First-principles data

| crystal | space group | case | method | remark | E_form [eV] |
|---|---|---|---|---|---|
| Cu3PdLa2Ge4 | P-4m2, tetragonal | Pd(Cu)^{0} (5-fold site), 30-atom supercell, referenced to the pure elements | PET-OMat-S (machine-learned potential) | - | -0.83 |
| Ti2Hf3Se9Te | P3m1, trigonal | Te(Ti)^{0} (next to 6 Se), 45-atom supercell, referenced to the pure elements | r²SCAN+SOC | doubtful: it includes the strain energy of another functional's geometry | 4.08 |